crystal  system  functional  remark  result
step in which adsorbed RhCl(CO)2 and adsorbed Zn react to give adsorbed Rh(CO)2 and adsorbed ZnCl on Rh(111)  -  rev-vdW-DF2  this method missed its lab check; close to its periodic image, so may depend on the cell's size; a lower path, on which other bonds change too, may exist  activation energy relative to the separately adsorbed reactants 0.50 eV
low-density non-crystalline InGaZnO4 (mass density 4.75 g/cm³)  O atom (neighbours In at 2.06 Å (which has 3 O), Ga at 2.12 Å (5 O), In at 2.15 Å (6 O), In at 2.34 Å (5 O); 3.04 Å from the defect) at an O vacancy (charge +1; the missing O was bonded to 1 In, 1 Ga and 1 Zn; nearest metals In at 1.8 Å, Zn at 2.0 Å, Ga at 2.8 Å, In at 3.6 Å and Zn at 4.0 Å)  r²SCAN  a learned potential made the glass; this form is never the stable one in HSE06  site-projected s spin magnetisation (PAW sphere) 0.004 electrons; p-electron spin moment of the atom within its PAW sphere 0.066 electrons